DFT results

With hybrid DFT (HSE06), we obtain for an O atom (bonded to 3 Zr at 2.03 to 2.27 Å; 1.7 Å from the defect's centre; 2.6 Å into the amorphous ZrO2 from the interface) at an O vacancy (charge 0; 4.1 Å into the amorphous ZrO2 from the interface) in a stack of a-ZrO2 on a-Al2O3 (remark: one small model of the interface; includes a wider rearrangement of the stack) a ground-state IAO charge of O of -0.79 e.
Calculations on an O atom (bonded to 2 Si at 1.61 to 1.62 Å with an angle of 138°; 2.2 Å from the defect's centre; 1.8 Å into the amorphous SiO2 from the interface) at a Si dangling bond (backed by two O and one Si) with added Cl (charge 0; 1.8 Å into the amorphous SiO2 from the interface) in a stack of SiO2 on Si(110) with hybrid DFT (HSE06) (remark: one small model of the interface) yield a ground-state IAO charge of O of -0.91 e.